First-principles data

CoTiVSi2 in I-4m2; PBE; V/N 14 Å^3/atom
CsTeSeO6 in Imma; r2SCAN; electronic density of states near the Fermi level (within about 0.4 eV) 0.083 states/eV per atom
B6N5P in R32; rVV10; V/N 11 Å^3/atom
ZnSnTe2 in I4/mcm; LDA; unit-cell parameter a 7.496 Å; c lattice constant 7.214 Å; volumetric mass density 7.198 g/cm³; average distance from each atom to its closest neighbor 3.013 Å